{"formula": "beta-Na₂CuP₂O₇", "xc": "r2SCAN meta-GGA", "bulk modulus [GPa]": 48}
{"formula": "orthorhombic Y₄Ni₃Al", "sg": "Pmm2", "xc": "r2SCAN meta-GGA", "bulk modulus [GPa]": 73}
{"formula": "orthorhombic Ba₂Bi₃", "sg": "Immm", "xc": "r2SCAN+rVV10", "bulk modulus [GPa]": 37}
{"formula": "hexagonal La₇Ni₃", "sg": "P6₃mc", "xc": "r2SCAN meta-GGA", "bulk modulus [GPa]": 42}